Crystal, Space group, Case, Method, Frequency ω at which the normalized cumulative κ_L reaches 50% [1/cm], Frequency ω at which the normalized cumulative κ_L reaches 90% [1/cm]
Ti₂Ca₂BaH₁₄, I4/mmm, at 300 kelvin, r²SCAN, 64, 177
Sr6MgRu2O12, C2/m, at 600 K, r²SCAN, 54, 393
CaTe₂O₅, P2₁/c, at 300 kelvin, r²SCAN, 33, 176
Ba3Sr9Al4O16F4, P422, at 600 K, r²SCAN, 57, 401
Mn₃Cu₂O₈, C2/m, at 300 kelvin, r²SCAN+U, 78, 215
UGdH₂I₄, P6̄m2, at 300 kelvin, r²SCAN+rVV10, 46, 84
ZnAlON, Pca21, at 600 K, r²SCAN, 94, 325
AgLa₂P₂O, C2/m, at 300 kelvin, r²SCAN, 42, 134
Li2GeF6, P321, at 300 K, r²SCAN, 57, 111
magnesium oxide, R3̄m, at 600 kelvin, r²SCAN, 238, 410
SnCr₂MgSe₆, R3, at 600 kelvin, r²SCAN, 43, 104
V₄BaO₉, P2/c, at 600 kelvin, r²SCAN+U, 56, 278
RhMgSr₂O₆, I4/m, at 300 kelvin, r²SCAN, 100, 543
ZnMg₂CaF₈, Cmmm, at 600 kelvin, r²SCAN, 90, 267
TlNdTe2, R-3m, at 300 K, r²SCAN+rVV10, 27, 106
W₇Ta, Im3̄m, at 600 kelvin, r²SCAN, 128, 178
Al₄As₂O₉, Pbam, at 300 kelvin, r²SCAN, 80, 242
IrFeBr₆, P3̄1c, at 300 kelvin, r²SCAN+U+rVV10, 35, 70
praseodymium bromide, P6₃/m, at 600 kelvin, r²SCAN+rVV10, 43, 122
OsSbSe, P21/c, at 300 K, r²SCAN, 71, 136
RhMnSrO₆, P312, at 300 kelvin, r²SCAN, 75, 265
PbSb2O6-type strontium metaantimonate, -, at 600 kelvin, r²SCAN, 77, 289
Ga2Se2S, I41md, at 300 K, r²SCAN+rVV10, 29, 137
RhO(OH), Pmn21, at 300 K, r²SCAN, 132, 215